Formula & Case & Theory & Remark & Result \\
\hline
amorphous InGaZnO4 & Ga atom (bonded to 5 O; 2.67 Å from the defect) at interstitial H (charge -1; as a hydroxyl; nearest metals Ga at 2.6 Å, Ga at 2.7 Å, In at 2.9 Å, Ga at 3.0 Å and Ga at 3.4 Å) & r2SCAN & such values missed their lab check; a learned potential made the glass; metals trap two of the electrons, and in HSE06 such forms are almost never as stable as charge +1; includes a lasting rearrangement of the glass; the sign means little, as η is near 1 & ⁷¹Ga quadrupolar coupling constant C_Q -22.3 MHz; EFG tensor asymmetry 0.91 \\
H3O⁺-assisted cleavage of the Ge–Si bond by HF in water for the GeH(SiH3)(OH)-SiH3 cluster model of SiGe & 3 further explicit waters, etchant at 1 mol/L, its parts already together, direct path with no adduct & PBE0-D3(BJ)/SMD//B3LYP-D4 & this method missed its lab check & G(reactant complex) − G(separated reactants) at 25 °C 7.0 kJ/mol; G_rel of the TS (Ge–F formation + Ge–Si scission + 3 H transfers, 25 °C, zero at isolated reactants) 153.8 kJ/mol; ΔG_PC relative to isolated reactants (T = 25 °C) 4.5 kJ/mol \\